Calculated properties

- interface of GaSb with In₀.₅₆₂₅Al₀.₀₆₂₅Ga₀.₃₇₅As on a (001) GaSb substrate: HSE06 with spin–orbit coupling ΔEc (second layer relative to the first layer) -0.768 eV, ΔEv (first layer relative to the second layer) 0.443 eV, calculated bandgap of the first layer 0.589 eV, calculated bandgap of the second layer 0.264 eV
- NiSb₂(010) [Pnnm]/PtIn₂(110) [Fm3̄m]: r²SCAN+rVV10 ideal work of separation 1.35 J m⁻², shortest interatomic distance across the interface 2.64 Å, work function difference (film minus the substrate) 0.414 eV
- TaB₂(0001) [P6/mmm]/SrO(100) [Fm3̄m]: r²SCAN+rVV10 (remark: this method failed a lab check: work of separation) ideal work of separation 1.24 J m⁻²
- MoSe₂(0001) [P6₃/mmc]/Ag₂GeS₃(010) [Cmc2₁]: r²SCAN+rVV10 ideal work of separation 0.309 J m⁻², shortest interatomic distance across the interface 3.26 Å, dipole-induced potential shift at the interface -0.117 eV
- Ta(111) [Im3̄m]/In₄Sn₃O₁₂(001) [P1̄]: r²SCAN+rVV10 (remark: this method failed a lab check: work of separation) ideal work of separation 4.21 J m⁻²
- Pmn21 Cu2HgSiSe4(110) on R-3m RbHoSe2(10-11): r²SCAN+rVV10 with HSE06 band edges (remark: 4f levels left out) ΔEv (film relative to the substrate) 0.340 eV, ΔEc (film relative to the substrate) -1.18 eV
- CoSi₂(111)/single-layer α-In₂Se₃ (octahedral In down): r²SCAN+rVV10 (remark: the sheet didn't stay whole) unrelaxed work of separation W_sep 1.26 J m⁻², vertical separation dz at the interface 2.10 Å, work function Φ of the contact 5.22 eV, ΔE_vac on adding the sheet -1.20 eV
- PtGe(011) [Pnma]/GeSe(100) [Pnma]: r²SCAN+rVV10 shortest interatomic distance across the interface 2.53 Å, dipole-induced potential shift at the interface 0.484 eV
- I4/mcm Pt3Ge(112) on F-43m AlAs(110): r²SCAN+rVV10 shortest interatomic distance across the interface 2.38 Å, dipole-induced potential shift at the interface 0.628 eV
- In(101) on NaCl(001) (rock salt structure): r²SCAN+rVV10 film–substrate separation 3.61 Å
- amorphous Al0.9Sn0.1O1.13N0.28 on GaN: r²SCAN with hybrid band edges (remark: a learned potential made the glass) hole tunneling barrier 0.535 eV
- Fe(110) on Li2O(111) (antifluorite structure): r²SCAN+rVV10 (remark: this method failed a lab check: a work of adhesion's change between two substrates) ideal work of separation 0.850 J m⁻², Wad (capped at 2γ_metal) 0.846 J m⁻², contact angle θ 135 °
- As₂Te₃(100) [C2/m] on top of BaZrN₂(001) [P4/nmm]: r²SCAN+rVV10 with HSE06 band edges ΔEv (film relative to the substrate) -0.0859 eV, ΔEc (film relative to the substrate) -1.40 eV
- AgCdAlTe₃ (space group Cm), (010)-oriented surface: r²SCAN surface formation energy 0.26 J m⁻²
- GeTe(110) [Fm3̄m]/BAs(110) [F4̄3m]: r²SCAN+rVV10 ideal work of separation 1.23 J m⁻², shortest interatomic distance across the interface 2.14 Å, dipole-induced potential shift at the interface -0.686 eV
- R-3c PrAlO3(01-12) on Pnma Sr2Sn(100): r²SCAN+rVV10 shortest interatomic distance across the interface 2.49 Å